* orthorhombic Cu6SnSb (Pmm2): PBE+D3 volume 14.0 Å³ per atom